Simulation summary

r2SCAN ΔSCF on r2SCAN+rVV10 geometries predicts that a C atom (in C6H15HfO3; bonded to 3 H and C; one of 4 alike) of the adsorbed product of the step O-Hf(OiPr)3* + H2O → O-Hf(OH)(OiPr)2* + iPrOH (earlier: Hf(OiPr)4 monomer binds at O-H and loses OiPr as iPrOH) on α-cristobalite SiO2(101) with 4.9 single silanols per nm² (coverage 0.61 per nm²) (remark: its lab check passed, but had no case like this; the product may have lower forms) has a binding energy Eb of the carbon 1s level with respect to the vacuum level of the surface without adsorbates (calibrated to one measured line) of 290.05 eV.